Simulation summary

Al3Fe5B2 in P4/mbm, no. 127, neutral V(Al) defect (15-fold site), 40-atom cell, μi = μi(pure element)
functional: HSE
remark: doubtful: it includes the strain energy of another functional's geometry
defect formation enthalpy ΔHf: 1.53 eV

TaOCl2Br in C2/m, no. 12, neutral V(O) defect, 30-atom cell, μi = μi(pure element)
functional: MACE-MPA-0+D3(BJ) (machine-learned potential)
defect formation enthalpy ΔHf: 5.11 eV

AgAu3Pd3 in P63/m, no. 176, neutral Ag(Pd) defect, 28-atom cell, μi = μi(pure element)
functional: r²SCAN
defect formation enthalpy ΔHf: -0.17 eV

ordered In0.8Al0.2P0.4Sb0.6 in P1, no. 1, neutral V(Sb) defect (site 3 of 3), 30-atom cell, μi = μi(pure element)
functional: HSE
remark: doubtful: it includes the strain energy of another functional's geometry
defect formation enthalpy ΔHf: 2.84 eV

IrPdSi in F-43m, neutral H interstitial, 48-atom cell, from the pure elements
functional: r²SCAN
defect formation enthalpy ΔHf: 0.59 eV

ordered IrGa0.2Al0.8 in P4/mmm, no. 123, neutral Ga(Al) defect (site 2 of 2), 40-atom cell, μi = μi(pure element)
functional: rMS-RPBEl
remark: doubtful: it includes the strain energy of another functional's geometry
defect formation enthalpy ΔHf: 1.19 eV

SnHfS2Te2 in Cm, no. 8, neutral V(Sn) defect (next to 4 S and 2 Te), 36-atom cell, μi = μi(pure element)
functional: SCAN+rVV10
remark: doubtful: it includes the strain energy of another functional's geometry
defect formation enthalpy ΔHf: 1.56 eV

Ga3N2P in P3m1, no. 156, neutral V(Ga) defect (next to 1 N), 24-atom cell, μi = μi(pure element)
functional: LDA
remark: doubtful: it includes the strain energy of another functional's geometry
defect formation enthalpy ΔHf: 1.38 eV

ordered Cd2Sn0.5Ge0.5O4 in C2/m, no. 12, neutral Ge(i) defect, 28-atom cell, μi = μi(pure element)
functional: r²SCAN
defect formation enthalpy ΔHf: 1.93 eV

SnTaSe2 in P63/mmc, no. 194, neutral B(i) defect, 32-atom cell, μi = μi(pure element)
functional: r2SCAN+SOC
remark: doubtful: it includes the strain energy of another functional's geometry
defect formation enthalpy ΔHf: 2.35 eV

Ga2Pt9Y in P4/mmm, no. 123, neutral V(Pt) defect (site 4 of 4), 24-atom cell, μi = μi(pure element)
functional: r²SCAN
defect formation enthalpy ΔHf: 1.12 eV

HfRh2Cu in P4/mmm, neutral Hf-on-Cu antisite, 32-atom cell, from the pure elements
functional: GGA-PBEsol
defect formation enthalpy ΔHf: -1.00 eV

SnTi3C in Cmcm, no. 63, neutral Sn(C) defect, 30-atom cell, μi = μi(pure element)
functional: SevenNet-l3i5 (machine-learned potential)
defect formation enthalpy ΔHf: 5.15 eV

ordered PtS0.25Se0.75Te in Pm, no. 6, neutral Pt(Te) defect (site 3 of 4), 24-atom cell, μi = μi(pure element)
functional: r2SCAN+rVV10
defect formation enthalpy ΔHf: 1.36 eV

Ga3Co2Mn in P4/mmm, no. 123, neutral V(Mn) defect, 24-atom cell, μi = μi(pure element)
functional: SevenNet-0 (machine-learned potential)
remark: doubtful: it relaxed to a cell whose proportions differ from the given one's by over 8%
defect formation enthalpy ΔHf: 0.22 eV

Cu2CdSnS3Se in Cm, neutral S-on-Se antisite, 32-atom cell, from the pure elements
functional: PBEsol+D3
remark: doubtful: it includes the strain energy of another functional's geometry
defect formation enthalpy ΔHf: -0.31 eV

Zn2Cr3GaSe8 in R-3m, neutral Ga interstitial, 28-atom cell, from the pure elements
functional: r2SCAN+rVV10
remark: not the ground state
defect formation enthalpy ΔHf: 2.07 eV

Ga2MnSbO8 in Cmmm, no. 65, neutral V(Ga) defect, 24-atom cell, μi = μi(pure element)
functional: r2SCAN+rVV10
defect formation enthalpy ΔHf: 10.58 eV

InSb4Te7 in P-3m1, no. 164, neutral V(Te) defect (site 4 of 4), 36-atom cell, μi = μi(pure element)
functional: r2SCAN+D3(BJ)
defect formation enthalpy ΔHf: 1.58 eV

1T-PtSe2 in P-3m1, no. 164, neutral N(i) defect, 27-atom simulation cell, Se-rich chemical potentials
functional: r2SCAN+D3(BJ)-ATM
defect formation enthalpy ΔHf: 3.11 eV

Al7Ni5Ca in Imm2, no. 44, neutral V(Ni) defect (next to 6 Al and 4 Ni), 26-atom cell, μi = μi(pure element)
functional: LDA
remark: doubtful: it includes the strain energy of another functional's geometry
defect formation enthalpy ΔHf: 2.08 eV

Pt3Mo8W in P2/m, no. 10, neutral Pt(Mo) defect (site 5 of 5), 24-atom cell, μi = μi(pure element)
functional: HSE
remark: doubtful: it includes the strain energy of another functional's geometry
defect formation enthalpy ΔHf: -0.95 eV

In4NP2As in Pmm2, no. 25, neutral V(In) defect (next to 2 As and 2 P), 32-atom cell, μi = μi(pure element)
functional: r²SCAN
defect formation enthalpy ΔHf: 3.83 eV

Ni2InBiO6 in R3, no. 146, neutral V(In) defect, 40-atom cell, μi = μi(pure element)
functional: r²SCAN
remark: doubtful: the cells may be in different spin or electronic states, so their differences needn't come from the stated change
defect formation enthalpy ΔHf: 3.63 eV

Sc2AuAl3 in R-3m, neutral Al-on-Sc antisite, 24-atom cell, from the pure elements
functional: BEEF-vdW
remark: doubtful: it includes the strain energy of another functional's geometry
defect formation enthalpy ΔHf: 1.55 eV

Al2VTi in I4/mmm, no. 139, neutral v(Al) defect, 36-atom cell, μi = μi(pure element)
functional: SCAN+rVV10
remark: doubtful: it includes the strain energy of another functional's geometry
defect formation enthalpy ΔHf: 3.16 eV

In3Pd12Sb in P4/mmm, no. 123, neutral V(Pd) defect (site 1 of 5), 32-atom cell, μi = μi(pure element)
functional: HSE
remark: doubtful: it includes the strain energy of another functional's geometry
defect formation enthalpy ΔHf: 1.35 eV

ordered Cd0.8Hg0.2S0.6Te0.4 in Cm, no. 8, neutral Hg(Te) defect (next to 2 Cd and 2 Hg), 30-atom cell, μi = μi(pure element)
functional: r²SCAN
defect formation enthalpy ΔHf: 1.80 eV

Pd9VNb2 in P4/mmm, no. 123, neutral v(Pd) defect (site 3 of 4), 24-atom cell, μi = μi(pure element)
functional: r²SCAN
remark: doubtful
defect formation enthalpy ΔHf: 2.20 eV

TiBiAl2O6 in R3, neutral Li interstitial, 40-atom cell, from the pure elements
functional: BEEF-vdW
remark: doubtful: it includes the strain energy of another functional's geometry
defect formation enthalpy ΔHf: 0.69 eV

HfNi4Si2 in P42/mnm, neutral Hf-on-Ni antisite, 28-atom cell, from the pure elements
functional: HSE
remark: doubtful: it includes the strain energy of another functional's geometry
defect formation enthalpy ΔHf: 0.64 eV

BiMg15 in P-6m2, no. 187, neutral V(Mg) defect (site 4 of 5), 32-atom simulation cell, Bi-rich chemical potentials
functional: PET-OMat-S (machine-learned potential)
defect formation enthalpy ΔHf: 0.45 eV